clean (111) surface of platinum in comparison with amorphous SiO<sub>2</sub> bearing 4.1 OH per square nanometer, initial uptake of tricarbonyl(trimethylenemethane)ruthenium after the inhibitor butanethiol (100 Pa; a full layer wherever it stays), precursor partial pressure 10 Pa
functional: transition-state theory on optB88-vdW//r2SCAN+rVV10 (no better than guessing on published processes)
remark: r2SCAN+rVV10 missed its lab check on sticking probabilities; first steps on ideal surfaces, not a film's selectivity; one patch of a glass that a learned potential made; the limits are for a further step that takes 1 s or no time; the reference surface relaxed to a lower form; the slab has a lower form; this approach missed its lab check on selectivity; uptake on Pt(111) may be too low
minimum log10 ratio of the uptake rate on Pt(111) to that on SiO<sub>2</sub> at 250 °C: -29.8
minimum log10 ratio of the uptake rate on Pt(111) to that on SiO<sub>2</sub> at 350 °C: -25.1
upper bound for the uptake rate on Pt(111) relative to that on SiO<sub>2</sub>, as log10, at 250 °C: -27.6
upper bound for the uptake rate on Pt(111) relative to that on SiO<sub>2</sub>, as log10, at 350 °C: -21.1